Calculated properties

At the PBEsol level, MnRh3Sc2 [P-3m1, no. 164] shows a D(E) averaged from about 0.2 eV below to about 0.2 eV above E_F of 0.293 states/eV per atom, a spin polarization ratio near the Fermi energy of 23.10 % and a largest single-site spin moment (m_max) of 3.719 Bohr magnetons.
According to vdW-DF3-opt2, Ir5W [Amm2, no. 38] has a D(E) averaged from about 0.2 eV below to about 0.2 eV above E_F of 0.799 states/eV per atom.
According to SCAN, PbSi [I-4m2, no. 119] has a D(E) averaged from about 0.2 eV below to about 0.2 eV above E_F of 0.442 states/eV per atom and an average Fermi velocity of 12.37 10⁵ m/s.
At the r2SCAN level, B4V3 [Immm, no. 71] (-1.5% [001] uniaxial strain) shows a D(E) averaged from about 0.2 eV below to about 0.2 eV above E_F of 0.383 states/eV per atom, a strain energy of 3.913 meV per atom and a uniaxial normal stress (compression negative) of -9.883 GPa.
According to PBEsol, Al2C2Cr3Mo [P3m1, no. 156] ((10-10) in-plane biaxial strain of -0.5%) has a D(E) averaged from about 0.2 eV below to about 0.2 eV above E_F of 0.738 states/eV per atom, a strain energy of 0.772 meV per atom and a ⟨σ_∥⟩ (tension positive) of -2.245 GPa.
According to LDA, PdPbI6 [R-3m] has a D(E) averaged from about 0.2 eV below to about 0.2 eV above E_F of 0.437 states/eV per atom.
According to BLYP, YO2 [P42/mnm] has a D(E) averaged from about 0.2 eV below to about 0.2 eV above E_F of 1.869 states/eV per atom.
According to LDA, Ta2SiSeTe [P3m1] has a D(E) averaged from about 0.2 eV below to about 0.2 eV above E_F of 0.272 states/eV per atom.
At the PBEsol level, AlCLa [Cmcm, no. 63] shows a D(E) averaged from about 0.2 eV below to about 0.2 eV above E_F of 0.200 states/eV per atom.
At the HSE12s level, Au2Ga2Pd3 [C2/m, no. 12] (-1% [001] uniaxial strain) (remark: doubtful: the cells may differ in a second way, such as a distortion that only some of them made, so their differences needn't come from the stated change) shows a D(E) averaged from about 0.2 eV below to about 0.2 eV above E_F of 0.265 states/eV per atom, a strain energy of -1.833 meV per atom and a uniaxial normal stress (compression negative) of 0.392 GPa.
According to WC, Ag3RhSc4 [P4/mmm, no. 123] has a D(E) averaged from about 0.2 eV below to about 0.2 eV above E_F of 0.887 states/eV per atom.
According to BEEF-vdW, CuMg4O5 [I4/m, no. 87] has a D(E) averaged from about 0.2 eV below to about 0.2 eV above E_F of 0.372 states/eV per atom, a spin polarization ratio near the Fermi energy of -60.04 % and a largest single-site spin moment (m_max) of 0.428 Bohr magnetons.